NbPt (space group P4/mmm), Zr substituting for Nb, 1 in 16
functional: HSE
density of states within about 0.4 eV of the Fermi level: 0.456 states/eV per atom

C15 Co2Ti (space group Fd-3m)
functional: r²SCAN+SOC
density of states within about 0.4 eV of the Fermi level: 1.324 states/eV per atom

Ru3S2Sn2 (space group R-3m)
functional: HISS
density of states within about 0.4 eV of the Fermi level: 0.599 states/eV per atom

Sr2Ga3 (space group C2/c), Ge substituting for Ga (site 3 of 3), 1 in 18
functional: HSE
density of states within about 0.4 eV of the Fermi level: 0.422 states/eV per atom

dizirconium silicide (Zr2Si) (space group I4/mcm), Na-on-Si substitution (Na_Si), substituted fraction x = 1/8
functional: r²SCAN
density of states within about 0.4 eV of the Fermi level: 0.590 states/eV per atom

Au4Ca3Zn7 (space group P-1), neutral Zn vacancy (V_Zn) (next to 4 Au, 4 Ca and 3 Zn), 28-atom simulation cell
functional: HSE
density of states within about 0.4 eV of the Fermi level: 0.346 states/eV per atom

Mg7In2Ga (space group P3m1), neutral Ga vacancy, 70-atom cell
functional: GGA-PBEsol
density of states within about 0.4 eV of the Fermi level: 0.371 states/eV per atom

Ba2NRuZn (space group P4/mmm), O-on-N substitution (O_N), substituted fraction x = 1/6
functional: r²SCAN
density of states within about 0.4 eV of the Fermi level: 0.517 states/eV per atom

Zr6AgIn (space group Pm-3)
functional: HISS
density of states within about 0.4 eV of the Fermi level: 0.630 states/eV per atom

Al2CuMo5 (space group P-4m2)
functional: r²SCAN+SOC
density of states within about 0.4 eV of the Fermi level: 0.578 states/eV per atom

AlCu4InS6 (space group Cm)
functional: r²SCAN
density of states within about 0.4 eV of the Fermi level: 0.523 states/eV per atom
energy of mixing from Cu2AlS3 and Cu2InS3 in the Imm2 structure: 4.604 meV/atom

Hf2O8TiW (space group C2), neutral Hf vacancy (V_Hf), 36-atom simulation cell
functional: r²SCAN
remark: doubtful: the average over energy may be far from the value at the Fermi level itself, and can even change the other way
density of states within about 0.4 eV of the Fermi level: 0.181 states/eV per atom

PdPtTi2 (space group Cmmm)
functional: DFT-LDA
density of states within about 0.4 eV of the Fermi level: 1.113 states/eV per atom

Ti4Ni2P3 (space group Amm2), neutral Ti vacancy (site 2 of 3), 36-atom cell
functional: GGA-PBEsol
density of states within about 0.4 eV of the Fermi level: 0.648 states/eV per atom

LaP2Y (space group P4/mmm), neutral P vacancy (V_P) (next to 2 La and 4 Y), 32-atom simulation cell
functional: DFT-LDA
density of states within about 0.4 eV of the Fermi level: 0.267 states/eV per atom

FeIr2Pt (space group I-4m2), Ru substituting for Fe, 1 in 8
functional: r²SCAN+rVV10
density of states within about 0.4 eV of the Fermi level: 0.838 states/eV per atom
spin polarisation near the Fermi level: -7.43 %
net spin moment of the cell: 25.81 μB
largest spin moment on one atom: 3.391 μB